First-principles data

With HSE06 ΔSCF, we obtain for an O atom (bonded to 1 Al at 1.77 Å and 2 In at 2.02 to 2.15 Å; 3.1 Å from the defect's centre; 2.0 Å into the amorphous InGaZnO4 from the interface) at an O vacancy with added S (charge 0; 1.6 Å into the amorphous InGaZnO4 from the interface) in a stack of amorphous InGaZnO₄ capped with amorphous Al₂O₃ (remark: atoms' shifts narrowly missed their lab check; one small model of the interface) an O 1s CLS vs. mean BE inside defect-free a-InGaZnO₄ of -0.79 eV. With r2SCAN ΔSCF on r2SCAN+rVV10 geometries, we obtain for an O atom (bonded to 2 H, and to Cu of the surface) of intact adsorbed H2O on uncovered (100) face of copper (coverage 0.99 per nm²) (remark: not checked against measurements) a work-function-corrected O 1s binding energy shift vs. O with 2 bonded H neighbours in H₂O vapour (Φ of the adsorbate-free surface added) of -1.93 eV, an initial-state O 1s binding energy shift (vs. O bound to 2 H in gaseous H₂O, work function of the adsorbate-free surface added) of 1.90 eV and a final-state (FS) term of the O 1s CLS (ref. O bound to 2 H in H₂O gas, adsorbate-free surface WF added) of -3.83 eV. With r2SCAN ΔSCF, we obtain for an O atom (of a hydroxyl; neighbours Zn at 2.03 Å (which has 4 O), In at 2.15 Å (6 O), In at 2.29 Å (6 O); H at 1.011 Å; 1.01 Å from the defect) at interstitial H (charge +1; as a hydroxyl; nearest metals In at 2.6 Å, Zn at 2.7 Å, In at 2.7 Å, Ga at 2.7 Å and In at 3.0 Å) in amorphous In-Ga-Zn oxide (In:Ga:Zn = 2:1:2) (remark: a learned potential made the glass; without the cell's charged background, about 0.2 eV higher per unit of positive charge) an O 1s chemical shift in binding energy, referenced to the average of all O sites in the defect-free film of 1.24 eV. With r2SCAN ΔSCF, we obtain for an O atom (neighbours Zn at 1.96 Å (which has 4 O), Zn at 1.96 Å (4 O), Zn at 2.00 Å (4 O), Zn at 2.08 Å (5 O)) in amorphous In-Zn oxide (In:Zn = 1:5) (defect-free, quenched sample 5) (remark: not checked against measurements; a learned potential made the glass) an O 1s chemical shift in binding energy, referenced to the average of all O sites in the defect-free film of -0.12 eV.